compound  case  functional  remark  result
amorphous In-Zn oxide (In:Zn = 2:1)  In atom (bonded to 6 O; 2.87 Å from the defect) at interstitial H (charge -1; as a hydroxyl; nearest metals Zn at 2.5 Å, In at 2.5 Å, Zn at 2.5 Å, In at 2.9 Å and Zn at 3.1 Å)  r2SCAN meta-GGA  not checked against measurements; a learned potential made the glass; it may ionize in a larger cell; metals trap two of the electrons, and in HSE06 such forms are almost never as stable as charge +1; without the cell's charged background, about 0.2 eV higher per unit of positive charge; with the core hole its sign may differ  initial-state In 1s core-level binding energy shift relative to the In average in the defect-free film -0.22 eV; initial-state In 1s core-level shift (CLS) from the same atom's binding energy in the pristine structure 0.54 eV
hydroxylated (-111) face of monoclinic-phase ZrO2 bearing 4.5 bridging OH groups per square nanometer  C atom (bonded to 3 H and C) of intact adsorbed BuNH2, coverage 0.75 × 10¹⁴ cm⁻²  r2SCAN ΔSCF on r2SCAN+rVV10 geometries  not checked against measurements; a bond of the surface opens  core-level C 1s binding-energy shift (relative to C bonded to 3 H and C in gaseous BuNH2) -1.08 eV; initial-state part of the C 1s shift (relative to C bonded to 3 H and C in gaseous BuNH2) 0.03 eV; final-state (screening) part of the C 1s shift (relative to C bonded to 3 H and C in gaseous BuNH2) -1.11 eV
the reaction Ir(hfac)(CO)2* → Ir(hfac)(CO)* + CO* on Ir(211) precovered with 1.1 hfac per nm²  1.82 nm² cell, hfac: hexafluoroacetylacetonate  optB88-vdW//rev-vdW-DF2  the same calculation in rev-vdW-DF2 missed its lab check on clean surfaces' barriers  Ea from the adsorbed reactant 0.01 eV; apparent activation energy relative to the gas-phase reactant -3.98 eV; ΔΔE_TS (covered − clean, each vs. gas phase) 0.12 eV
amorphous HfO2 bearing 6.7 OH groups per square nanometer  C atom (in C12H33HfN4; bonded to 3 H and C; one of 4 alike) of reacted Hf(NEtMe)4 (turned into C12H33HfN4 (with H from the slab, on O)), coverage 0.42 × 10¹⁴ cm⁻²  HSE06 ΔSCF on r2SCAN+rVV10 geometries  its lab check passed, but had no case like this; one small patch, and a learned potential made the glass; other products may be lower  EB(C 1s) (adsorbate-free surface E_vac = 0, calibrated to one experimental line) 289.37 eV
fivefold site on the (100) surface of ScF3  reaction Sc* + 3 F* + PEt3(g) → Sc vacancy + ScF3(PEt3)(g) at a top Sc atom (originally bonded to 5 F), 1.62 nm² surface cell  RPBE//r2SCAN+rVV10  not checked against measurements; includes a rearrangement of the surface; the vacancy's form may be peculiar to r2SCAN+rVV10  net reaction energy per atom removed 3.52 eV
Pt(111) with adsorbed CCHCHCHCC  -  optB88-vdW//rev-vdW-DF2  the same calculation in rev-vdW-DF2 missed its lab check  formation energy with CH4(g) and H2(g) as reference states 6.96 eV
amorphous In-Zn oxide (In:Zn = 5:1)  O atom (bonded to 4 In; 2.70 Å from the defect) at interstitial H (charge -1; as H on metal; nearest metals In at 1.8 Å, In at 2.2 Å, In at 2.8 Å, In at 3.0 Å and In at 3.3 Å)  r2SCAN meta-GGA  not checked against measurements; a learned potential made the glass; the structure isn't a minimum in HSE06; usually not the lowest form at this charge; without the cell's charged background, about 0.2 eV higher per unit of positive charge; with the core hole its sign may differ  initial-state O 1s core-level binding energy shift relative to the O average in the defect-free film -0.04 eV; initial-state O 1s core-level shift (CLS) from the same atom's binding energy in the pristine structure 0.02 eV
substitutional indium (In_Al) near the interface in an amorphous Al2O3-on-InGaZnO4 stack, both layers amorphous  4.5 Å into the amorphous Al2O3 from interface 2, at a site bonded to 5 O, Fermi level at the VBM of amorphous InGaZnO4, against tetragonal In and fcc Al  HSE06 hybrid DFT  one site in one model; not converged with the cell's size; a hybrid's energy for a metal is a doubtful reference; not checked against measurements  defect formation energy in charge state 0 4.22 eV